Computed values

SnSSe (#156), P3m1 configuration, 20% heteroatomic pairs | PET-OMat-S+D3(BJ) (machine-learned potential) | energy per atom referenced to the P3m1-ordered phase with 40% unlike pairs: -0.206 meV/atom
ordered Mg0.25Cd0.5Zn0.25S (#156), P3m1 configuration, 10% heteroatomic pairs | DFT (PBE) (remark: doubtful: it includes the strain energy of another functional's geometry) | energy per atom referenced to the P3m1-ordered phase with 40% unlike pairs: 0.206 meV/atom
ordered In0.5Ga0.25Al0.25N (#156), P3m1 configuration, 20% heteroatomic pairs | DFT (PBE) | energy per atom referenced to the P3m1-ordered phase with 40% unlike pairs: 1.190 meV/atom
Mg2CdZnO4 (P3m1), P3m1 order with 10% unlike pairs | DFT-LDA (remark: doubtful: it includes the strain energy of another functional's geometry) | energy per atom referenced to the P3m1-ordered phase with 40% unlike pairs: 4.207 meV/atom
ordered Ga0.5In0.25Al0.25P (#156), P3m1 configuration, 30% heteroatomic pairs | GFN1-xTB (tight binding) | energy per atom referenced to the P3m1-ordered phase with 40% unlike pairs: -7.553 meV/atom
ordered HgS0.5Se0.25Te0.25 (#156), P3m1 configuration, 20% heteroatomic pairs | DFT (PBEsol) | energy per atom referenced to the P3m1-ordered phase with 40% unlike pairs: -0.604 meV/atom
Cd4SSe2Te (P3m1), P3m1 order with 30% unlike pairs | PW91 (remark: doubtful: it includes the strain energy of another functional's geometry) | energy per atom referenced to the P3m1-ordered phase with 40% unlike pairs: 0.086 meV/atom